First-principles data

Compound, Space group, Case, Functional, Remark, Result
PbTiO3, P21/m, -, rVV10, -, directional harmonic mean hole mass ⟨1/mh*⟩⁻¹ 1.001 m_e
Ca5 Zn3, "Fmmm, orthorhombic", "Ni substitutional on Zn (8-fold site), 1 in every 12 substituted", r2SCAN+rVV10, -, electronic density of states near the Fermi level (within about 0.4 eV) 0.780 states/eV per atom
Mn3 Ta1, "P3m1, trigonal", -, r2SCAN+rVV10, not the ground state; doubtful, electronic density of states near the Fermi level (within about 0.4 eV) 0.863 states/eV per atom; spin polarization near the Fermi level 16.75 %; largest local spin magnetic moment μ_spin 3.630 Bohr magnetons
Cu2 Sn1 Te3, "Cm, monoclinic", "Au substitutional on Cu, 1 in every 10 substituted", DFT-HSE06, -, electronic density of states near the Fermi level (within about 0.4 eV) 0.062 states/eV per atom
Nb2 Ni6 Ta5, -, "(10-11) thin film, ~8 Å thick, indexed on the ordered crystal's axes, outermost Nb replaced by Mo", DFT-PBEsol, -, WF 4.5 eV
C1 Ga1 Ti1 Zr2, "Cmcm, orthorhombic", -, AM05, -, electronic density of states near the Fermi level (within about 0.4 eV) 0.764 states/eV per atom
cubic Laves phase NbCr2, -, "Cd substitutional on Cr, 1 in every 16 substituted", HISS, -, electronic density of states near the Fermi level (within about 0.4 eV) 0.481 states/eV per atom
Al1 N1 Ti1, "I-4m2, tetragonal", "neutral Al monovacancy, 30-atom host supercell", DFT (LDA), "doubtful: the average over energy may be far from the value at the Fermi level itself, and can even change the other way", electronic density of states near the Fermi level (within about 0.4 eV) 0.603 states/eV per atom